First-principles data

| Formula | Symmetry | System | Functional | Remark | Result |
|---|---|---|---|---|---|
| TiCo₃ | No. 194 | (0001)-oriented surface, 18.5 Å film | DFT-r2SCAN | doubtful | magnetic moment 0.74 μB/atom |
| In₄Ga₃Te₆Se | No. 2 | - | DFT-PBEsol | - | E_f -0.27 eV atom⁻¹ |
| Nb₂MoVS₈ | No. 44 | P incorporated on the S sublattice (P_S) (site 1 of 4), 1 in 16 | optPBE-vdW | - | average DOS within approximately ±0.4 eV of the Fermi level 0.664 states/eV per atom |
| Au3Cu5Sn8 | P3m1 | neutral Sn vacancy (site 6 of 8), 48-atom cell | DFT-HSE06 | - | average DOS within approximately ±0.4 eV of the Fermi level 0.300 states/eV per atom |
| BaNiGa₂ | No. 11 | - | DFT-PBEsol | - | average DOS within approximately ±0.4 eV of the Fermi level 0.591 states/eV per atom |
| SrNi₂Ge | No. 166 | (11-20)-oriented surface, 6.1 Å film | DFT-PBEsol | - | average DOS within approximately ±0.2 eV of the Fermi level 0.699 states/eV per atom |
| NbVMo2B4 | Amm2 | (010) surface, 7.9 Å film | HISS | - | E_vac − EF 4.17 eV |
| Ba2Sr2Bi2S | I4/mmm | - | r2SCAN+SOC | doubtful: the cell and its end members may not have kept one structure | ΔH_mix relative to Sr₄Bi₂S (I4/mmm) and Ba₄Bi₂S (I4/mmm) -78.63 meV atom⁻¹ |
| BaCuO₄ | No. 2 | - | DFT-r2SCAN | - | computed E_gap 0.89 eV |
| ScIrCoGa | No. 216 | (110)-oriented surface, 12.9 Å film | BLYP | - | average DOS within approximately ±0.2 eV of the Fermi level 0.563 states/eV per atom |
| Mg₃S₂Se | No. 71 | (100)-oriented surface, 5.6 Å film | DFT-PBEsol | - | computed E_gap 0.52 eV |
| Nb₃Mo₁₃ | No. 38 | neutral C interstitial (Cᵢ), 32-atom cell, Mo-rich | DFT-HSE06 | doubtful: it includes the strain energy of another functional's geometry | formation energy 0.91 eV |